According to rev-vdW-DF2, gaseous Hf(C5H5)3 (from the crystal with space group P63/m, 2 formula units per primitive cell) has an electric dipole moment of 0.05 D and a mean bond length ⟨d(Hf–C)⟩ of 2.554 Å. According to scalar-relativistic r2SCAN, a free pair of neutral boron and strontium atoms (lowest electronic state found, positive if the Sr end is positive) has a dipole moment at a separation of 1.5 Å of 7.03 D, a dipole moment at a separation of 1.6 Å of 7.23 D, a dipole moment at a separation of 1.8 Å of 3.20 D, a dipole moment at a separation of 2 Å of 3.90 D and a dipole moment at a separation of 2.2 Å of 4.72 D. At the scalar-relativistic r2SCAN level, a free pair of neutral helium and germanium atoms (lowest electronic state found, positive if the Ge end is positive) shows a dipole moment at a separation of 0.3 Å of -1.00 D, a dipole moment at a separation of 0.35 Å of -1.16 D, a dipole moment at a separation of 0.4 Å of -1.36 D, a dipole moment at a separation of 0.45 Å of -1.60 D, a dipole moment at a separation of 0.5 Å of -1.86 D and a dipole moment at a separation of 0.6 Å of -2.24 D. According to PBE0-D3(BJ), gaseous SiCl2(OH2) has a molecular dipole moment of 3.14 D, an orbital energy of the HOMO of -7.04 eV, a calculated ΔE$_{HOMO}$-LUMO of 5.86 eV, an E$_{ZPE}$ of 73.9 kJ/mol, a S°_298 of 339 J/(mol K) and a harmonic vibrational frequency of the most intense IR band of 635 1/cm. At the PBE0-D3(BJ) level, gaseous SnCl2(OiPr)2 shows a molecular dipole moment of 0.18 D, an orbital energy of the HOMO of -8.29 eV, a calculated ΔE$_{HOMO}$-LUMO of 6.17 eV, an E$_{ZPE}$ of 521.3 kJ/mol, a S°_298 of 536 J/(mol K) and a harmonic vibrational frequency of the most intense IR band of 1140 1/cm. At the scalar-relativistic r2SCAN level, a free pair of neutral technetium and palladium atoms (lowest electronic state found, positive if the Pd end is positive) shows a dipole moment at a separation of 0.7 Å of -2.79 D, a dipole moment at a separation of 0.8 Å of -2.71 D, a dipole moment at a separation of 0.9 Å of -2.93 D, a dipole moment at a separation of 1 Å of -3.08 D, a dipole moment at a separation of 1.1 Å of 0.12 D and a dipole moment at a separation of 1.2 Å of 0.00 D. At the ωB97X-D3(BJ) level, gaseous WCl4F shows an electric dipole moment of 0.40 D. According to rev-vdW-DF2, gaseous C6H16Cl2GeN2 (SMILES CN(C)CC[N+](C)(C)[Ge-]([Cl])[Cl]) (from the crystal with space group P21/c, 4 formula units per primitive cell) has an electric dipole moment of 7.73 D, a mean bond length ⟨d(Ge–Cl)⟩ of 2.310 Å and a mean bond length ⟨d(Ge–N)⟩ of 2.291 Å. According to PBE0-D3(BJ), gaseous AlCl2(iPr-amd) (iPr-amd: N,N'-diisopropylacetamidinato) has a molecular dipole moment of 6.36 D, an orbital energy of the HOMO of -6.74 eV, a calculated ΔE$_{HOMO}$-LUMO of 6.19 eV, an E$_{ZPE}$ of 653.4 kJ/mol, a S°_298 of 555 J/(mol K) and a harmonic vibrational frequency of the most intense IR band of 1569 1/cm. At the ωB97M-V without VV10//ωB97X-D3(BJ) level, gaseous n-C4H10 (name: butane) shows an electric dipole moment of 0.00 D and a mean static electronic polarisability of 8.03 Å3. According to PBE0-D3(BJ), gaseous SnH3(hmds) (hmds: bis(trimethylsilyl)amido) has a molecular dipole moment of 0.14 D, an orbital energy of the HOMO of -6.77 eV, a calculated ΔE$_{HOMO}$-LUMO of 6.38 eV, an E$_{ZPE}$ of 654.3 kJ/mol, a S°_298 of 580 J/(mol K) and a harmonic vibrational frequency of the most intense IR band of 983 1/cm. According to ωB97X-D3(BJ), gaseous Rh(C2H4)(acac) (acac: acetylacetonate) has an electric dipole moment of 1.58 D.